Task: estimate the DFT-PBEsol result for the (110) surface plane of CsCl-type SiRu (4.1 Å thick).
Answer: γ_surf 2.12 J m-2